Task: estimate the GGA-PBEsol result for NiRu2Mo [No. 123].
Answer: frequency of the lowest Γ-point optical mode (negative values denote imaginary frequencies) 122.0 cm⁻¹

Task: estimate the HSE result for PbSnGeTe3 [No. 9].
Answer: conduction-band effective mass 0.20 m₀

Task: estimate the B1WC result for Ag2RbKCs2P2 [No. 6].
Answer: theoretical VBM–CBM gap 1.88 eV

Q: What does r²SCAN give for In4NAs2Sb [No. 82]?
A: The formation energy per atom is -0.16 eV per atom.

Q: What does GGA-PBEsol give for Ca2Sc3GaTe8 [Pm]?
A: The formation energy per atom is -1.01 eV per atom.

Task: estimate the PET-OMat-S (machine-learned potential) result for PbGe3Si2N8 [No. 160].
Answer: formation energy per atom -0.04 eV per atom

Task: estimate the GGA-PBEsol result for InZr5 [No. 189].
Answer: density of states within about 0.2 eV of the Fermi energy 0.851 states/eV per atom, Hill shear modulus 46.26 GPa, E_Hill 120.5 GPa, elastic stiffness constant C11 163.2 GPa, elastic stiffness constant C12 63.12 GPa and elastic stiffness constant C13 72.32 GPa

Q: What does HSE give for GaTiSi [No. 63]?
A: The atomic volume is 14.8 A^3/atom.